SrCu2O3 (Cmmm, orthorhombic) by r²SCAN+U => thermal-conductivity-weighted median phonon mean free path Λ50 at room temperature (Boltzmann transport, r2SCAN with Hubbard U) 18.8 nm, Γ_4ph/Γ_total of heat-carrying phonons at room temperature (r2SCAN+U, BTE) 6.5 %
Ca5MnO6 (C2/m, monoclinic) by r²SCAN+U => thermal-conductivity-weighted median phonon mean free path Λ50 at room temperature (Boltzmann transport, r2SCAN with Hubbard U) 10.1 nm, Γ_4ph/Γ_total of heat-carrying phonons at room temperature (r2SCAN+U, BTE) 15.6 %
wolframite-type manganese molybdate (P2/c, monoclinic) by r²SCAN+U => thermal-conductivity-weighted median phonon mean free path Λ50 at room temperature (Boltzmann transport, r2SCAN with Hubbard U) 11.5 nm, Γ_4ph/Γ_total of heat-carrying phonons at room temperature (r2SCAN+U, BTE) 6.0 %, enhancement of lattice thermal conductivity by isotopic purification at room temperature (r2SCAN+U) 0.6 %
double perovskite Mn2FeSbO6 by r²SCAN+U => thermal-conductivity-weighted median phonon mean free path Λ50 at room temperature (Boltzmann transport, r2SCAN with Hubbard U) 17.6 nm, Γ_4ph/Γ_total of heat-carrying phonons at room temperature (r2SCAN+U, BTE) 20.0 %
cobalt chromate (Cmcm, orthorhombic) by r²SCAN+U => thermal-conductivity-weighted median phonon mean free path Λ50 at room temperature (Boltzmann transport, r2SCAN with Hubbard U) 29.7 nm, Γ_4ph/Γ_total of heat-carrying phonons at room temperature (r2SCAN+U, BTE) 6.4 %
triclinic copper tungstate by r²SCAN+U => thermal-conductivity-weighted median phonon mean free path Λ50 at room temperature (Boltzmann transport, r2SCAN with Hubbard U) 31.8 nm, Γ_4ph/Γ_total of heat-carrying phonons at room temperature (r2SCAN+U, BTE) 12.3 %, fraction of bulk lattice thermal conductivity retained at a grain size of 50 nm (300 K, r2SCAN+U) 60.1 %
olivine-type MgCoSiO4 by r²SCAN+U => thermal-conductivity-weighted median phonon mean free path Λ50 at room temperature (Boltzmann transport, r2SCAN with Hubbard U) 23.5 nm, Γ_4ph/Γ_total of heat-carrying phonons at room temperature (r2SCAN+U, BTE) 6.1 %
ScCr(BO3)2 (R-3) by r²SCAN+U => thermal-conductivity-weighted median phonon mean free path Λ50 at room temperature (Boltzmann transport, r2SCAN with Hubbard U) 53.3 nm, Γ_4ph/Γ_total of heat-carrying phonons at room temperature (r2SCAN+U, BTE) 3.2 %
FeGa2O4 (Imma, orthorhombic) by r²SCAN+U => thermal-conductivity-weighted median phonon mean free path Λ50 at room temperature (Boltzmann transport, r2SCAN with Hubbard U) 122.7 nm, Γ_4ph/Γ_total of heat-carrying phonons at room temperature (r2SCAN+U, BTE) 3.6 %, fraction of bulk lattice thermal conductivity retained at a grain size of 50 nm (300 K, r2SCAN+U) 37.6 %
ZnNiGeO4 (P4_122, tetragonal) by r²SCAN+U => thermal-conductivity-weighted median phonon mean free path Λ50 at room temperature (Boltzmann transport, r2SCAN with Hubbard U) 179.8 nm, Γ_4ph/Γ_total of heat-carrying phonons at room temperature (r2SCAN+U, BTE) 2.9 %
Er2Cu9Ti12O36 (P-3, trigonal) by r²SCAN+U => thermal-conductivity-weighted median phonon mean free path Λ50 at room temperature (Boltzmann transport, r2SCAN with Hubbard U) 2.4 nm, Γ_4ph/Γ_total of heat-carrying phonons at room temperature (r2SCAN+U, BTE) 13.4 %
Ca2MnTiO6 (P2_1/c, monoclinic) by r²SCAN+U => thermal-conductivity-weighted median phonon mean free path Λ50 at room temperature (Boltzmann transport, r2SCAN with Hubbard U) 30.0 nm, Γ_4ph/Γ_total of heat-carrying phonons at room temperature (r2SCAN+U, BTE) 7.3 %, fraction of bulk lattice thermal conductivity retained at a grain size of 50 nm (300 K, r2SCAN+U) 63.9 %